Simulation summary

compound & symmetry & case & functional & total magnetic moment per atom [μ_B/atom] \\
\hline
CuCrTe$_4$ & P2/m, no. 10 & +3% (100) biaxial strain & PBEsol+SOC & 0.47 \\
WHfVO6 & P2 & - & DFT-LDA & 0.07 \\
double perovskite WFeBa$_2$O$_6$ & Fm$\bar{3}$m, no. 225 & - & DFT-LDA & 0.40 \\
VS$_2$ & R$\bar{3}$m, no. 166 & - & TM & 0.24 \\